Computed values

compound & space group & case & theory & remark & result \\
\hline
DyAgSe$_{2}$ (dysprosium silver selenide) & I4$_{1}$md, No. 109 & (112) facet & r2SCAN & - & specific surface energy 0.49 J/m^2 \\
MgFe$_{2}$O(PO$_{4}$)$_{2}$ & Pnma, No. 62 & - & r2SCAN+U & - & E$_{form}$ -2.33 eV per atom \\
MgCdZn$_{2}$Se$_{4}$ (magnesium cadmium zinc selenide) & I$\bar{4}$2m, No. 121 & Ga$_{i}$ defect & r2SCAN+rVV10, against HSE06's band edges & - & deepest defect level measured from the nearest band edge 0.80 eV \\
Pb$_{4}$Zr$_{3}$TiO$_{12}$ (lead zirconium titanium oxide) & P1, No. 1 & - & derived from HSE06, and from the study of self-trapping (r2SCAN, with the carrier's self-interaction removed), with any spin-orbit correction & - & calculated electron polaron level relative to the valence band maximum, with any spin-orbit correction to E$_{g}$ 2.30 eV \\
Ni$_{5}$Zn$_{2}$Si (nickel zinc silicide) & Cmmm, No. 65 & (110) facet, no spin & r2SCAN & - & WF 4.50 eV \\
Pr$_{2}$Ni$_{12}$Si$_{7}$ (praseodymium nickel silicide) & P$\bar{6}$, No. 174 & - & r2SCAN & - & mass density 7.18 g/cm3; energy relative to competing phases 56 meV per atom; electronic density of states at the Fermi level N(E$_{F}$) 0.43 per eV per atom \\
Rb$_{2}$SnO$_{2}$ (rubidium tin oxide) & P2$_{1}$2$_{1}$2$_{1}$, No. 19 & - & r2SCAN & - & net magnetization 0.00 μ_B/atom \\
ZrNb$_{5}$C$_{4}$N$_{2}$ & C2/m, No. 12 & no spin & r2SCAN & - & mass density 7.69 g/cm3; cohesive energy E$_{c}$ 7.37 eV per atom; electronic density of states at the Fermi level N(E$_{F}$) 0.359 per eV per atom \\
LaMnSi$_{2}$ (lanthanum manganese silicide) & Cmcm, No. 63 & (061) facet & r2SCAN & - & WF 3.56 eV \\
Si5O(PO4)6 & R-3 & - & HSE06 & - & net magnetization 0.00 μ_B/atom \\
Zr$_{5}$C$_{3}$Bi$_{2}$ & R$\bar{3}$m, No. 166 & - & r2SCAN & - & net magnetization 0.00 μ_B/atom \\
SmRuGe & P4/nmm & interstitial H & r2SCAN & 4f moments left out & single-atom hydrogen binding energy in the host 0.53 eV; relaxation volume of one H interstitial 1.9 Å³; change in the cell's net magnetic moment due to a single hydrogen interstitial 0.00 μB \\